DFT results

Ga<sub>2</sub>TeSe (P6<sub>3</sub>mc), two-dimensional structure, 2-layer stack by HSE06@PBE (remark: doubtful) → ionization potential 5.8 eV
CoNi<sub>3</sub>Si<sub>4</sub>(100) surface (P2<sub>1</sub>/m), 7.7 Å slab by vdW-DF-cx → WF 5.2 eV
β-Si<sub>3</sub>N<sub>4</sub> (P6<sub>3</sub>/m), point defect B<sub>Si</sub>, 16.7% B-doped by PBEsol (remark: doubtful: the moment doesn't fit the electron count, so bands are partly filled on this k-mesh) → net spin magnetisation per cell 0.609 μB, highest spin moment of any atom 0.171 μB
GaAs (P3m1), Fe substituting for Ga, 1 in 18 by r²SCAN+rVV10 → net spin magnetisation per cell 4.994 μB, highest spin moment of any atom 3.516 μB
CoC<sub>2</sub>N<sub>2</sub>S<sub>2</sub> (C2/m), two-dimensional structure, layer number N = 1 by rVV10 → energy of cleavage 0.3 J m⁻²
Sc<sub>2</sub>Se<sub>3</sub> (Pnma) by PW91 → calculated band-gap energy 0.3 eV [experiment: Sc2Se3 (Fddd): band gap = 2.13 eV]
TiSiO<sub>4</sub> (Cmmm) by HSE06 → calculated maximum bandgap in the neighbourhood of the Fermi energy 2.711 eV, calculated HOMO-LUMO gap 2.711 eV
CaMoS<sub>2</sub>Cl (I-4m2) by PET-OMat-S (machine-learned potential) → heat of formation -1.1 eV atom⁻¹
WMo<sub>3</sub> (P4/mmm), point defect Nb<sub>W</sub>, biaxial ε<sub>∥</sub> = +1.5% on (001), 25% Nb by r2SCAN → density of electronic states g(E) within roughly 0.4 eV on either side of the Fermi level 0.494 states/eV per atom
W<sub>3</sub>Mo<sub>2</sub>(010) surface (Fmmm), 4.5 Å slab by r2SCAN → WF 4.6 eV
PtNi<sub>2</sub>Al<sub>3</sub>(100) surface (Cmmm), 4.1 Å slab by PBEsol → density of electronic states g(E) within roughly 0.2 eV on either side of the Fermi level 0.602 states/eV per atom
In2SeS (Pmn21), (100) surface, 8.1 Å film by HSE06@PBE → ionization potential 5.8 eV